Computed values

PBEsol run on 2H-aluminum nitride, tantalum-on-aluminum substitution, neutral defect with 2 unpaired electrons finished: on-site force constant of Ta along the softest direction = 14.3 eV/Å², intermediate principal value of the onsite force-constant tensor Φ_ii of the tantalum atom = 32.4 eV/Å², maximum principal value of the onsite force-constant tensor Φ_ii of the tantalum atom = 32.4 eV/Å²
PBEsol run on c-boron nitride, tantalum-on-boron substitution, charge state +2 (remark: from a small supercell, whose images affect the defect strongly) finished: onsite force constant Φ_ii of the tantalum atom along any direction = 51.5 eV/Å²
r2SCAN run on germanium-I, substitutional tantalum atom, charge state -1, 2 unpaired electrons finished: onsite force constant Φ_ii of the tantalum atom along any direction = 15.7 eV/Å²
r2SCAN run on ZnInGaO4 (R3m), Ta on In's site, ordered model, charge +2 finished: on-site force constant of Ta along the softest direction = 17.0 eV/Å², intermediate principal value of the onsite force-constant tensor Φ_ii of the tantalum atom = 28.1 eV/Å², maximum principal value of the onsite force-constant tensor Φ_ii of the tantalum atom = 28.1 eV/Å²
PBEsol run on zinc blende boron phosphide (F-43m), tantalum-on-boron substitution, neutral defect with 2 unpaired electrons (remark: from a small supercell, whose images affect the defect strongly) finished: onsite force constant Φ_ii of the tantalum atom along any direction = 24.4 eV/Å²
PBEsol run on c-silicon, substitutional tantalum atom, charge state -1, 2 unpaired electrons (remark: from a small supercell, whose images affect the defect strongly) finished: onsite force constant Φ_ii of the tantalum atom along any direction = 14.9 eV/Å²
PBEsol run on zinc blende GeSi, tantalum-on-silicon substitution, off-center tantalum in the +1 charge state, interstitial-like with an adjacent vacancy, ordered host model (remark: from a small supercell, whose images affect the defect strongly; the force constants are rough) finished: on-site force constant of Ta along the softest direction = 12.6 eV/Å², intermediate principal value of the onsite force-constant tensor Φ_ii of the tantalum atom = 15.8 eV/Å², maximum principal value of the onsite force-constant tensor Φ_ii of the tantalum atom = 17.4 eV/Å²